Simulation summary

Q: What does rVV10 give for ordered WTaS3.5Se0.5 (P3m1) (remark: without LO-TO splitting)?
A: The highest phonon wavenumber at q = 0 (without LO–TO splitting) is 397 1/cm.

Task: estimate the DFT (PBEsol) result for ordered ZrPtGe0.5Si0.5 (R3m).
Answer: second-order elastic constant C13 111.5 GPa, second-order elastic constant C33 269.7 GPa, second-order elastic constant C44 60.67 GPa, VRH Poisson's ratio 0.322, longitudinal sound speed in the polycrystalline material 5.067 km s⁻¹ and shear sound speed (polycrystalline) 2.598 km s⁻¹

Task: estimate the DFT (PBEsol) result for V2Ag2C (R-3m).
Answer: enthalpy of formation -0.2 eV/atom

Task: estimate the BEEF-vdW result for CsScTe2 (P63/mmc) (remark: without LO-TO splitting).
Answer: highest phonon wavenumber at q = 0 (without LO–TO splitting) 220 1/cm